Computed values

According to r²SCAN+rVV10, BaAg2GeSe2S2 (C2, #5) has a distance to the next valence band of 1.57 eV.

At the DFT (r2SCAN) level, Mg6PdGa2 (P-62m, #189) shows a unscreened plasma energy of free electrons of 5.33 eV, a least unscreened plasma energy over polarisations of 5.07 eV, a lowest plasmon of 12.21 eV, a plasmonic quality −ε1/ε2 at 633 nm of 1.0, a sunlight absorbed by an opaque piece of 24 % and a daylight through a 10 nm film of 17 %.

According to DFT (r2SCAN), Mg2Pd5Sb2 (P4/mmm, #123) has a permittivity at 633 nm (ε1) of -11 and a permittivity at 633 nm (ε2) of 16.

At the hybrid DFT (HSE06) level, BaGa2Si2 (Cmcm) shows a theoretical band gap of 0.00 eV.

At the DFT (r2SCAN) level, Pd3Pt (Cmmm) shows an absorption of a small sphere in water (400 to 700 nm) of 13 μm²/μm³ and an absorption of a small sphere in water (700 to 1350 nm) of 2.4 μm²/μm³.

According to hybrid DFT (HSE06), C10H7F3N2O2S (P-1, #2) has a theoretical least direct gap of 3.61 eV and a theoretical band gap with spin-orbit coupling of 3.61 eV.

According to DFT (r2SCAN), RhPd14Sb (Amm2, #38) has a mean Bader charge (Rh) of -0.02 e, a mean Bader charge (Pd) of -0.05 e and a mean Bader charge (Sb) of 0.74 e.

According to DFT (r2SCAN), LaCo6Ge4 (P-6m2) has a mean Bader basin volume (La) of 19.3 Å³, a mean Bader basin volume (Co) of 12.3 Å³ and a mean Bader basin volume (Ge) of 15.1 Å³.

At the DFT (r2SCAN) level, BaPd6As2 (P4/mmm, #123) shows a formation energy of -0.51 eV/atom.

According to DFT (r2SCAN), MnFe2 (I41/amd, #141) has an absorption of a small sphere in water (400 to 700 nm) of 15 μm²/μm³ and an absorption of a small sphere in water (700 to 1350 nm) of 3.3 μm²/μm³.

According to DFT (r2SCAN), LiBaCl3 (Pm-3m) has a formation energy of -2.54 eV/atom.

According to DFT (r2SCAN), PdAuSn4 (P4/mmm, #123) has a theoretical band gap with spin-orbit coupling of 0.00 eV.

According to DFT (r2SCAN), Hf3Ni (Pm-3n, #223) has a states at Fermi level with spin-orbit coupling of 1.26 per eV per atom and a cohesive energy with spin-orbit coupling of 5.66 eV/atom.

According to DFT (r2SCAN), Y3Ni2RhIn3 (P-62m, #189) has an electrons per atom (filled shells, Y 4d) of 2.1, a band centre from the Fermi level (filled shells, Y 4d) of -2.08 eV, an electrons per atom (filled shells, Ni 3d) of 8.9, a band centre from the Fermi level (filled shells, Ni 3d) of -1.62 eV, an electrons per atom (filled shells, Rh 4d) of 8.5 and a band centre from the Fermi level (filled shells, Rh 4d) of -2.22 eV.

According to DFT (r2SCAN), YMgZn17 (R3m, #160) has an interband ε2 (3 eV) of 16 and an interband ε2 (5 eV) of 3.6.

According to r²SCAN+SOC, NbCo4Ni (F-43m, #216) has an orbital moments (spins along a, Nb) of -0.013 μB, an orbital moments (spins along a, Co) of 0.072 μB and an orbital moments (spins along a, Ni) of 0.022 μB.